## L12 Ni3Fe (Pm-3m, cubic)
LDA results
E_form: -0.07 eV/atom

## KLiNb2O6 (R3, rhombohedral)
r²SCAN results
remark: doubtful
effective mass of electrons: 2.22 m_0